[r2SCAN-L] TaVGa intermetallic in Imma, orthorhombic, +1% biaxial strain in the (100) plane, other dimensions held: electronic DOS in a window of about ±0.2 eV centered on the Fermi energy = 0.736 states/eV per atom
[rVV10] Li2HfCl6 (lithium hafnium chloride) in R-3, rhombohedral, -2% uniaxial strain along [11-20] (remark: without LO-TO splitting): top zone-centre optical mode = 322 cm-1